| crystal | system | method | remark | quadrupole coupling C_Q of ¹⁷O [MHz] |
|---|---|---|---|---|
| low-density amorphous InGaZnO4 (4.75 g/cm³) | O atom (bonded to 2 In, 1 Ga and 1 Zn; 3.20 Å from the defect) at an O vacancy (charge 0; the missing O was bonded to 2 In and 1 Ga; nearest metals Ga at 1.6 Å, In at 1.8 Å, In at 2.4 Å, Ga at 3.4 Å and In at 3.6 Å) | HSE06 on r2SCAN geometries | such values missed their lab check; a learned potential made the glass | -3.12 |